First-principles data

crystal, space group, theory, remark, E_form [eV per atom], measured
Ca2Ag6AlGa3, P-6m2, DFT (r2SCAN), -, -0.23, -
La2AuSi, #47, optB88-vdW, -, -0.65, -
PtIrNi2Al4, #25, DFT (r2SCAN), -, -0.83, -
Ir2SiGe3, Pm, DFT-PBEsol, -, -0.31, -
HfV2S4Se2, P-3m1, HSE06+D3(BJ), -, -1.24, -
NaBiTi2O6, #12, hybrid DFT (HSE06), -, -2.47, -
InBPAs, P3m1, DFT (LDA), -, 0.14, -
ScAuTe3, #36, rVV10, -, -0.48, -
Ba2Mg3CdSb4, #21, hybrid DFT (HSE06), -, -0.83, -
La2PtSi3, #44, PET-OMAD-S (machine-learned potential), -, -1.00, -
LaAsS2, Cm, RPA@r2SCAN, doubtful: it includes the strain energy of another functional's geometry, -1.41, -
HfFe5, #65, SevenNet-0 (machine-learned potential), doubtful: it relaxed to a cell whose proportions differ from the given one's by over 8%, -0.04, -
ZnB2O4, #15, hybrid DFT (HSE06), doubtful: it includes the strain energy of another functional's geometry, -2.25, -
NbTi5C6, #164, PBEsol+SOC, doubtful: it includes the strain energy of another functional's geometry, -0.85, -
In3GaP2As2, Cm, SevenNet-l3i5 (machine-learned potential), -, -0.27, -
BaGeAs2O8, #12, DFT (r2SCAN), -, -1.93, -
FeIr5, #65, PET-OMat-S (machine-learned potential), -, -0.03, -
In2AlGaNAs3, Cm, DFT (r2SCAN), -, -0.37, -
YGaO3, #161, DFT (LDA), -, -3.05, -
Ca3Ag, #221, hybrid DFT (HSE06), doubtful: it includes the strain energy of another functional's geometry, 0.02, -
Ag4Al, C2/m, TM, doubtful: it includes the strain energy of another functional's geometry, -0.04, -
Sn3Ge4S3Se4, #160, BEEF-vdW, doubtful: it relaxed to a cell whose proportions differ from the given one's by over 8%, -0.33, -
Nb3Ge5As, #5, DFT (LDA), -, -0.44, -
TiRhCu, C2/c, SG4, -, -0.46, -
CsNaS, #131, DFT-PBEsol, -, -0.87, -
LiSb3O4Cl2, Amm2, SevenNet-l3i5+D3(BJ) (machine-learned potential), -, -1.48, -
Tl3SbS3, #8, DFT (r2SCAN), -, -0.06, -
calcite-type SrCO3, #167, BLYP, -, -2.37, "SrCO3 (strontianite, Pnma): formation enthalpy = -1218 kJ/mol (298 K)"
LuCoSi, P4/nmm, DFT-PBEsol, -, -0.81, -
Ti4TaIr3, #139, LAK, doubtful: it includes the strain energy of another functional's geometry, -0.79, -
Sc6TaVO2, Fm-3m, DFT-PBEsol, -, -1.09, -
SiGe, I212121, PET-OMAD-S (machine-learned potential), -, 0.01, -